Simulation summary

[DFT-HSE06] cubic ordered Ga0.25Al0.75P (P-43m), As at the Al position, ordered alloy: emission FWHM at room temperature for electron capture in charge state +2 = 0.29 eV
[DD-RSH-CAM] orthorhombic silicon carbodiimide nitride (Si2CN4) (Aea2), Ta at an interstitial site (remark: a lower state may be missing; a charge may not be stable; this method missed its lab check on levels): emission FWHM at room temperature for electron capture in charge state 0 = 0.82 eV
[DD-RSH-CAM] YAG (yttrium aluminum garnet), Au at the Al position, at the 24d position, 4 × O at ⟨d⟩ = 1.77 Å: emission FWHM at room temperature for electron capture in charge state 0 = 0.97 eV
[DFT-HSE06] rhombohedral yttrium oxyfluoride, Se at the O position (remark: a charge may not be stable; the carriers may be the host's own): PL FWHM (300 K, hole capture, initial charge -1) = 0.67 eV
[DFT-HSE06] Pb2ZrTiO6 (R3m), interstitial Ag (remark: a lower state may be missing; this method missed its lab check on levels): emission FWHM at room temperature for electron capture in charge state +2 = 0.66 eV
[DFT-HSE06] zinc-blende CdS (F-43m), Ir on Cd's site: emission FWHM at room temperature for electron capture in charge state +1 = 0.38 eV
[DD-RSH-CAM] cubic calcium fluoride (CaF2) (Fm-3m), Ag at an interstitial site (remark: a lower state may be missing; the carriers may be the host's own; a charge may not be stable; this method missed its lab check on levels): emission FWHM at room temperature for electron capture in charge state +2 = 0.96 eV
[DD-RSH-CAM] sphalerite (zinc(II) sulfide), Ti at the Zn position (remark: this method missed its lab check on levels): PL FWHM (300 K, hole capture, initial charge 0) = 0.37 eV
[DD-RSH-CAM] zinc-blende AlP (F-43m), Au on Al's site: emission FWHM at room temperature for electron capture in charge state 0 = 0.28 eV
[DD-RSH-CAM] B-niobia (C2/c), Ba at the Nb position: PL FWHM (300 K, hole capture, initial charge -1) = 0.85 eV
[DFT-HSE06] MgZn3Se4 (P-43m), P on Se's site, an ordered alloy (remark: not checked against measurements): emission FWHM at room temperature for electron capture in charge state 0 = 0.39 eV
[DFT-HSE06] rhombohedral perovskite lanthanum aluminum oxide, Pd at an interstitial site (remark: a lower state may be missing; this method missed its lab check on levels): emission FWHM at room temperature for electron capture in charge state +2 = 0.84 eV
[DD-RSH-CAM] MgAl2O4 spinel (Fd-3m), interstitial Co (remark: a lower state may be missing; this method missed its lab check on levels): PL FWHM (300 K, hole capture, initial charge +1) = 0.84 eV